formula & space group & method & remark & enthalpy of mixing ΔH$_{mix}$ from the Pm end members Sn$_3$Si$_3$N$_8$ and Ge$_3$Si$_3$N$_8$ [meV per atom] \\
\hline
Sn2GeSi3N8 & Pm & WC & doubtful: it includes the strain energy of another functional's geometry & 18.94 \\